Calculated properties

* cubic BaCl₂ in Fm3̄m, cubic: r²SCAN+rVV10 magnetic moment 0.00 μ_B/atom
* Li₄Fe₂Si₃O₁₀ in C2/c, monoclinic: r²SCAN+U magnetic moment 0.00 μ_B/atom
* rhombohedral Ni₃S₂: DFT-r2SCAN magnetic moment 0.00 μ_B/atom
* Al₂Ge₄O₁₁ in P1̄, triclinic: r²SCAN+rVV10 magnetic moment 0.00 μ_B/atom